First-principles data

PbSnSr₂H₁₂ (R-3, #148) | HSE03 (remark: doubtful: it includes the strain energy of another functional's geometry) | enthalpy of mixing ΔH_mix from the R-3 end members SrPbH₆ and SrSnH₆ 0.890 meV atom⁻¹
Bi₂MgBaO₅ (Immm, #71) | optPBE-vdW | heat of formation -2.04 eV per atom
Al₂CuSc₃, film, in (101) orientation,, t_film ≈ 12 Å, surface ∥ parent {310}_cubic, outermost Al → In | HSE06 | density of states within about 0.2 eV of the Fermi energy 0.372 states/eV per atom
Mo₅Si₃ (C2/c, #15), Fe_{Si} (next to 8 Mo and 2 Si), 1/12 substitution | r2SCAN+rVV10 | substitutional energy 1.61 eV
Zr₂Sc₃N₄ (R-3m, #166), (10-11) face, 5.5 Å thick layer | HSE06 | calculated band gap 0.00 eV
CsKPdH4 (I-4m2), (100) surface, 15.2 Å film | AM05 (remark: doubtful: it includes the strain energy of another functional's geometry) | surface energy per unit area 0.15 J m-2
PdAgF6 (P-1) | r2SCAN+rVV10 (remark: doubtful: the average over energy may be far from the value at the Fermi level itself, and can even change the other way) | density of states within about 0.4 eV of the Fermi energy 0.475 states/eV per atom
AlGa₅As₂Sb₄ (Cm, #8), neutral V_{Ga} (site 5 of 5), 36-atom host supercell | r2SCAN | calculated ε(lowest unoccupied) − ε(highest occupied) 0.000 eV
NbHfPb₂O₆ (I4mm, #107), neutral V_{O} (site 3 of 3), 30-atom host supercell | r2SCAN | average outward movement of the atoms coordinating the defect site -0.115 angstrom | maximum host-atom displacement 0.515 angstrom
HfZnN₂ (P3m1, #156), (11-20) face, 8.1 Å thick layer | r2SCAN+rVV10 | E_vac − E_CBM 2.18 eV
AlCu₃Pt₄ (C2/m, #12) | PET-OMat-S (machine-learned potential) | cell volume per atom 13.9 Å3/atom
TiHf₃S₃Se₅ (Pm, #6) | r2SCAN+rVV10 | heat of formation -1.60 eV per atom